Simulation summary

Compound; Space group; Case; Method; Remark; Result
α-Al2O3; -; nitrogen on the oxygen site paired with gallium on the aluminum site, charge +3; r²SCAN; such values missed their lab check; "initial-state chemical shift of the oxygen 1s binding energy for one atom 2.1 Å from the centre of the defect, referenced to the perfect lattice 1.58 eV; initial-state chemical shift of the oxygen 1s binding energy for one atom 2.2 Å from the centre of the defect, referenced to the perfect lattice 4.16 eV; initial-state E_B(defective) − E_B(pristine) for O 1s, averaged over 2 atoms 2.3 Å from the defect center 1.55 eV; initial-state chemical shift of the oxygen 1s binding energy for one atom 2.5 Å from the centre of the defect, referenced to the perfect lattice 1.48 eV; initial-state O 1s ΔBE referenced to the defect-free host (1 atom, distance to defect center 2.8 Å, algebraic minimum over 2 nonequivalent sites at that distance) 1.03 eV; O 1s BE shift vs. defect-free bulk in the initial-state approximation (single atom 2.8 Å from the defect centre, higher-valued of 2 environments at this distance) 4.18 eV"
β-Ga2O3; C2/m; Al on Ga's site next to Ge on Ga's site, charge +1, on the Ga site with 6 O at 1.94 to 2.07 Å and the Ga site with 4 O at 1.84 to 1.87 Å; r²SCAN; such values missed their lab check; "initial-state chemical shift of the oxygen 1s binding energy for one atom 3.1 Å from the centre of the defect, referenced to the perfect lattice 0.78 eV; initial-state chemical shift of the oxygen 1s binding energy for one atom 3.6 Å from the centre of the defect, referenced to the perfect lattice 0.20 eV"